Computed values

| compound | case | theory | remark | E$_{B}$(Si 2p, with defect) − E$_{B}$(Si 2p, same atom without defect) [eV] |
|---|---|---|---|---|
| model 2 of the SiO$_{2}$/Si(001) interface | Si atom (bonded to 1 O at 1.62 Å, 1 H at 1.69 Å and 2 Si at 2.34 to 2.38 Å; bonded to the added H; 1.0 Å into the Si from the interface) at interstitial H (charge +1; 1.9 Å into the Si from the interface) in a stack | HSE06 ΔSCF | atoms' shifts narrowly missed their lab check; one small model of the interface; the frozen core made Si's shifts 12% too large in test molecules | 1.49 |